At the PET-OMat-S (machine-learned potential) level, NbCo4Pt [No. 216] shows a bulk modulus of 193 GPa. According to r²SCAN, Cs2NaGaBr6 [No. 225] (lattice parameters set to Cs2NaInBr6 values) has a bulk modulus of 14 GPa. At the MACE-MPA-0 (machine-learned potential) level, LiCa5Cd5Sn [No. 44] shows a bulk modulus of 27 GPa. At the PET-OMat-S (machine-learned potential) level, Rb2K2ZnBi2 [No. 166] shows a bulk modulus of 10 GPa. At the PET-OMAD-S (machine-learned potential) level, Ta2V3W [No. 166] shows a bulk modulus of 200 GPa. At the r²SCAN level, Sr2AuSn [No. 38] (lattice parameters set to Sr2AuAl values) shows a bulk modulus of 43 GPa. At the vdW-DF2 level, CuAsN2 [I-42d] (on the lattice of CuPN2) shows a bulk modulus of 270 GPa. At the MACE-MPA-0 (machine-learned potential) level, ScSe4 [No. 124] shows a bulk modulus of 30 GPa.